Simulation summary

HSE06 gives Fe1 K2 Se2 (No. 72) a formation energy per atom of -1.11 eV/atom.
Measurements on LiBO2 (P21/c) find a formation enthalpy of -1032.2 kJ/mol (298.15 K). r²SCAN+D4 predicts that LiBO2 (I-42d) has a formation energy per atom of -2.59 eV/atom.
r2SCAN gives Al1 Eu2 O6 Ta1 (No. 148) a formation energy per atom of -3.33 eV/atom.
r²SCAN+rVV10 predicts that Ca1 Cl1 H3 O4 Si1 (No. 1) has a formation energy per atom of -2.14 eV/atom.
Measurements on Cd1 O3 Se1 (α) find a formation enthalpy of -583.5 kJ/mol, or -1.21 eV/atom (298 K, approximate, derived from dissolution enthalpy, acid solution calorimetry). PBE gives Cd1 O3 Se1 (No. 62) a formation energy per atom of -0.98 eV/atom.
PBE predicts that Cs2LiNbS4 (P-1) has a formation energy per atom of -1.29 eV/atom.
r²SCAN+U predicts that NaMn3O4 (I-4) has a formation energy per atom of -1.88 eV/atom.
r2SCAN gives Cu1 Li3 Nb1 O5 (No. 2) a formation energy per atom of -2.17 eV/atom.
r2SCAN gives Ir1 Li3 O6 Sc1 (No. 5) a formation energy per atom of -2.04 eV/atom.
r2SCAN gives B6 Ir4 Na3 Pd2 (No. 21) a formation energy per atom of -0.35 eV/atom.
r²SCAN+U predicts that Na2Fe(CO3)2 (P-1) has a formation energy per atom of -1.80 eV/atom.
r²SCAN+U gives Fe1 O6 P2 (No. 121) a formation energy per atom of -2.23 eV/atom.
r2SCAN predicts that PaN2 (P1) has a formation energy per atom of -1.63 eV/atom.
r2SCAN predicts that Au1 Li3 Se2 (No. 72) has a formation energy per atom of -1.09 eV/atom.
r2SCAN predicts that LiCo3CrS5 (R-3m) has a formation energy per atom of -0.79 eV/atom.
r2SCAN gives Mg1 N2 Si1 (No. 92) a formation energy per atom of -1.34 eV/atom.
r²SCAN+rVV10 gives Gd1 S2 (No. 14) a formation energy per atom of -2.02 eV/atom.
PBE predicts that Er5 Mg3 (No. 229) (without spin polarization) has a formation energy per atom of 0.02 eV/atom.
r²SCAN+U+rVV10 gives Cs2CrSnCl6 (I4/mmm) a formation energy per atom of -1.71 eV/atom.
r2SCAN predicts that Co2 Fe1 Zn1 (No. 225) has a formation energy per atom of -0.05 eV/atom.
r2SCAN gives Ag2 Ba2 Ni3 Pd12 (No. 166) (without spin polarization) a formation energy per atom of -0.18 eV/atom.
r2SCAN predicts that Gd2NiSnO6 (P21/c) has a formation energy per atom of -2.67 eV/atom.
r²SCAN+rVV10 predicts that As2 K1 Li1 Mg1 (No. 119) has a formation energy per atom of -0.70 eV/atom.
r2SCAN predicts that Cs1 Cu1 S2 Zn1 (No. 67) has a formation energy per atom of -0.94 eV/atom.